| Crystal | System | Theory | Remark | Result |
|---|---|---|---|---|
| dissociation of SiCl3F* into SiCl3* and F* on the Si-terminated HfSi(210) surface (lattice parameters b < c < a) | - | r2SCAN+rVV10//rev-vdW-DF2 | the same calculation in rev-vdW-DF2 missed its lab check; the path may rise further; only an estimate, as no saddle converged; further bonds break past the saddle | energy barrier for the surface reaction from the adsorbed initial state 0.08 eV; transition-state level on the energy profile, with the gas-phase reactant as zero -0.57 eV |
| reaction Rh(cod)(Cp)* → Rh(cyclo[CH2CH2CHCHCH2CHCHCH])(Cp)* + H* on Rh(211) precovered with 7.3 CO per nm² | 1.78 nm² cell, cod: 1,5-cyclooctadiene | rev-vdW-DF2 | this method missed its lab check on clean surfaces' barriers; an adsorbate's ring lies on the surface, and has nearly left its metal; the barrier may be far too high, as the path may not begin at the reactant's lowest pose | energy barrier for the surface reaction from the adsorbed initial state 0.82 eV |
| the reaction COH* → CO* + H* on Si/Ti-terminated C54-TiSi2(131) (axes a < b < c) | - | r2SCAN+rVV10//rev-vdW-DF2 | the same calculation in rev-vdW-DF2 missed its lab check | energy barrier for the surface reaction from the adsorbed initial state 0.71 eV |
| the reaction CCHCHCHCHC* → CCHCHCHCC* + H* on Ir(111) precovered with 3.9 N per nm² | 1.03 nm² cell | r2SCAN+rVV10//rev-vdW-DF2 | the same calculation in rev-vdW-DF2 missed its lab check on clean surfaces' barriers; the layer rearranges into a higher form than its reference, and a lower one may exist | energy barrier for the surface reaction from the adsorbed initial state 1.84 eV |
| CH3N(CH3)CH2CHN(CH3)CH3* → CH3N(CH3)CH2CH* + N(CH3)2* on Al-terminated NiAl(100) | - | r2SCAN+rVV10//rev-vdW-DF2 | the same calculation in rev-vdW-DF2 missed its lab check | energy barrier for the surface reaction from the adsorbed initial state 0.89 eV |
| the reaction CH3C(CH2)O* → CH3C(CH)O* + H* on Pt(111) | - | RPBE//rev-vdW-DF2 | - | energy barrier for the surface reaction from the adsorbed initial state 0.71 eV |
| CH3CH2I(ads) → C2H5(ads) + I(ads) on Ru(0001) at a F precoverage of 11.8 nm⁻² | 1.02 nm² cell | optB88-vdW//rev-vdW-DF2 | the same calculation in rev-vdW-DF2 missed its lab check on clean surfaces' barriers; the barrier may be far too high, as the path may not begin at the reactant's lowest pose; only an estimate, as no saddle converged | energy barrier for the surface reaction from the adsorbed initial state 2.02 eV; transition-state level on the energy profile, with the gas-phase reactant as zero 0.56 eV; transition-state destabilization relative to the clean surface, both energies referenced to the gas (positive = less stable) 1.85 eV |
| dissociation of adsorbed MoOCl3 into adsorbed MoOCl2 and Cl on C2H5-precovered Mo(110) (3.6 C2H5 per nm²) | 1.12 nm² cell | r2SCAN+rVV10//rev-vdW-DF2 | the same calculation in rev-vdW-DF2 missed its lab check on clean surfaces' barriers; it may split as it lands; the layer rearranges into a higher form than its reference, and a lower one may exist; further bonds break past the saddle | energy barrier for the surface reaction from the adsorbed initial state 0.22 eV |
| reaction Al(C2H5)2(acac)* → Al(C2H5)(acac)* + C2H5* on Al-terminated Ni2Al3(10-11) | acac: acetylacetonate | optB88-vdW//rev-vdW-DF2 | the same calculation in rev-vdW-DF2 missed its lab check | energy barrier for the surface reaction from the adsorbed initial state 0.34 eV; transition-state level on the energy profile, with the gas-phase reactant as zero -2.58 eV |
| the reaction Hf(HCl)(NH)Cl* → Hf(NH)Cl* + HCl* on Hf/N-terminated HfN(100) | - | RPBE//rev-vdW-DF2 | freeing the products takes more than this barrier; a reactant or product has no intact minimum; further bonds break past the saddle | energy barrier for the surface reaction from the adsorbed initial state 0.07 eV |
| CH2C(CH)O* dissociating to CH2C(C)O* + H* on Al/Cu-terminated η2-CuAl(001) (b < c < a) | - | RPBE//rev-vdW-DF2 | - | energy barrier for the surface reaction from the adsorbed initial state 1.55 eV |
| adsorbed Al(CH3)ClI → adsorbed Al(CH3)Cl + adsorbed I on θ-CuAl2(101) with Al/Cu termination | - | rev-vdW-DF2 | this method missed its lab check | energy barrier for the surface reaction from the adsorbed initial state 0.14 eV; transition-state level on the energy profile, with the gas-phase reactant as zero -1.44 eV |
| reaction Ni(iPr-amd)2* → Ni(CH3CH(CH3)NC(CH2)NCH(CH3)CH3)(iPr-amd)* + H* on Ni/Si-terminated NiSi(111) precovered with 3.9 I per nm² | 1.54 nm² cell, iPr-amd: N,N'-diisopropylacetamidinate | RPBE//rev-vdW-DF2 | the barrier may be too high, as the path starts above the reactants' lowest state; the reactant is unbound in this method, so this means little | energy barrier for the surface reaction from the adsorbed initial state 1.87 eV |
| dissociation of adsorbed AlH(CH3)2 into adsorbed Al(CH3)2 and H on the I-covered, Al-terminated Al3Ti(110) surface (6.4 I nm⁻²) | 1.4 nm² cell | rev-vdW-DF2 | this method missed its lab check on clean surfaces' barriers; the surface itself rearranges; the layer rearranges into a lower form than its reference; an adsorbed state may be short-lived; the layer has a lower arrangement that the search missed; the barrier may be far too high, as the path may not begin at the reactant's lowest pose; counts from the reactant's rearranged layer; the top may be too high, as its layer is in a higher form than the reactant's | energy barrier for the surface reaction from the adsorbed initial state 0.34 eV |
| CH3NH(ads) → CH2NH(ads) + H(ads) on Al-terminated D023-ZrAl3(110) | - | RPBE//rev-vdW-DF2 | - | energy barrier for the surface reaction from the adsorbed initial state 2.31 eV |
| reaction Ta(NH2)Cp(CO)2* → TaCp(NH)(CO)2* + H* on N-terminated ε-TaN(10-11) | - | r2SCAN+rVV10//rev-vdW-DF2 | the same calculation in rev-vdW-DF2 missed its lab check | energy barrier for the surface reaction from the adsorbed initial state 0.34 eV |